- amorphous InTiO_x with In/Ti = 5/1 (atomic ratio): DFT (r2SCAN) (remark: a learned potential made the glass; not checked against measurements) fraction of 4-fold coordinated Ti atoms 7 %, fraction of 5-fold coordinated Ti atoms 57 %, fraction of 6-fold coordinated Ti atoms 35 %, fraction of 7-fold coordinated Ti atoms 2 %